Simulation summary

Task: estimate the GGA-PBEsol result for copper substituted on an Ni site at the coincidence interface of Pnma NiSi(010) with Ta-terminated TaN(0001) in the WC structure (one solute per 1.42 nm² of interface, lattice-matched at 5:19 surface cells with a 7.4° twist, mismatch strain of 3.5% and -3% taken up by TaN) (remark: not checked against measurements; an idealized interface, with no sites tried inside the TaN).
Answer: lowest segregation energy, referenced to a substitutional site in bulk NiSi (negative values favour segregation) -0.67 eV

Q: What does RPBE+D4 give for P_Si at the coincidence interface of Pnma NiSi(010) with a graphene bilayer (one solute atom in 1.13 nm², cells matched 4:21 at the surfaces, in-plane twist 12.6°, graphene strains 2.4% and 1%) (remark: not checked against measurements; an idealized interface, with no sites tried inside the graphene)?
A: The lowest segregation energy, referenced to a substitutional site in bulk NiSi (negative values favour segregation) is -0.68 eV.